{"compound": "Ca5MgTe6", "space_group": "P31m", "method": "PET-OMAD-S (machine-learned potential)", "remark": "doubtful", "bulk modulus [GPa]": 31}